Computed values

Q: What does DFT (r2SCAN) give for MoCr3 [Fm-3m]?
A: The bare Drude plasma energy is 3.38 eV, the first (lowest) plasmon energy is 10.39 eV, the solar absorptivity of the opaque material is 44 %, the daylight transmittance of a 10 nm film is 9 % and the mean imaginary part of the interband dielectric function from 800 to 2500 nm is 17.

Task: estimate the DFT (r2SCAN) result for ScZrSn [No. 129].
Answer: bare Drude plasma energy 2.76 eV, minimum unscreened ħω_p over polarizations 1.44 eV, first (lowest) plasmon energy 15.24 eV, solar absorptivity of the opaque material 47 %, daylight transmittance of a 10 nm film 21 % and width of the energy range where the principal components of Re ε differ in sign 0.00 eV

Q: What does DFT (r2SCAN) give for Ru<sub>2</sub>Si [No. 62]?
A: The bare Drude plasma energy is 3.64 eV, the minimum unscreened ħω_p over polarizations is 2.97 eV, the localised surface plasmon Q factor (−ε<sub>1</sub>/ε<sub>2</sub>) for 633 nm light is 0.01, the solar absorptivity of the opaque material is 37 %, the daylight transmittance of a 10 nm film is 14 % and the width of the energy range where the principal components of Re ε differ in sign is 0.00 eV.

Task: estimate the DFT (r2SCAN) result for CuAu5Al [Cmcm].
Answer: bare Drude plasma energy 5.40 eV, minimum unscreened ħω_p over polarizations 4.91 eV, localised surface plasmon Q factor (−ε<sub>1</sub>/ε<sub>2</sub>) for 633 nm light 0.69, solar absorptivity of the opaque material 30 %, daylight transmittance of a 10 nm film 28 % and width of the energy range where the principal components of Re ε differ in sign 0.00 eV

Q: What does DFT (r2SCAN) give for HfZrP<sub>2</sub>S<sub>2</sub> [No. 44]?
A: The bare Drude plasma energy is 1.81 eV, the minimum unscreened ħω_p over polarizations is 0.81 eV, the first (lowest) plasmon energy is 20.45 eV, the solar absorptivity of the opaque material is 62 %, the daylight transmittance of a 10 nm film is 43 % and the width of the energy range where the principal components of Re ε differ in sign is 0.30 eV.

Task: estimate the DFT (r2SCAN) result for PaPt2Al [P63/mmc].
Answer: bare Drude plasma energy 3.55 eV, minimum unscreened ħω_p over polarizations 3.30 eV, solar absorptivity of the opaque material 50 %, daylight transmittance of a 10 nm film 32 % and mean imaginary part of the interband dielectric function from 800 to 2500 nm 26

Task: estimate the DFT (r2SCAN) result for HfMoAg [P4/nmm].
Answer: bare Drude plasma energy 4.40 eV, minimum unscreened ħω_p over polarizations 3.90 eV, first (lowest) plasmon energy 12.05 eV, solar absorptivity of the opaque material 44 %, daylight transmittance of a 10 nm film 14 % and width of the energy range where the principal components of Re ε differ in sign 0.00 eV

Task: estimate the DFT (r2SCAN) result for Y<sub>2</sub>Ni<sub>2</sub>Ag [No. 65].
Answer: bare Drude plasma energy 4.29 eV, minimum unscreened ħω_p over polarizations 3.93 eV, first (lowest) plasmon energy 11.94 eV, localised surface plasmon Q factor (−ε<sub>1</sub>/ε<sub>2</sub>) for 633 nm light 0.25, solar absorptivity of the opaque material 39 % and daylight transmittance of a 10 nm film 28 %

Q: What does DFT (r2SCAN) give for MnAuZn<sub>2</sub> [No. 225]?
A: The bare Drude plasma energy is 7.19 eV, the first (lowest) plasmon energy is 12.72 eV, the localised surface plasmon Q factor (−ε<sub>1</sub>/ε<sub>2</sub>) for 633 nm light is 0.92, the solar absorptivity of the opaque material is 35 %, the daylight transmittance of a 10 nm film is 46 % and the mean imaginary part of the interband dielectric function from 800 to 2500 nm is 11.

Q: What does DFT (r2SCAN) give for CeReB<sub>4</sub> [No. 55]?
A: The bare Drude plasma energy is 2.07 eV, the first (lowest) plasmon energy is 19.50 eV, the solar absorptivity of the opaque material is 50 %, the daylight transmittance of a 10 nm film is 25 %, the width of the energy range where the principal components of Re ε differ in sign is 0.00 eV and the mean imaginary part of the interband dielectric function from 800 to 2500 nm is 29.

Task: estimate the DFT (r2SCAN) result for Sc<sub>3</sub>IrO [No. 167].
Answer: bare Drude plasma energy 2.96 eV, minimum unscreened ħω_p over polarizations 2.53 eV, solar absorptivity of the opaque material 54 %, daylight transmittance of a 10 nm film 39 % and mean imaginary part of the interband dielectric function from 800 to 2500 nm 22

Task: estimate the DFT (r2SCAN) result for La<sub>2</sub>YMgC [No. 123].
Answer: bare Drude plasma energy 2.85 eV, minimum unscreened ħω_p over polarizations 2.67 eV, first (lowest) plasmon energy 11.41 eV, solar absorptivity of the opaque material 48 %, daylight transmittance of a 10 nm film 30 % and width of the energy range where the principal components of Re ε differ in sign 0.00 eV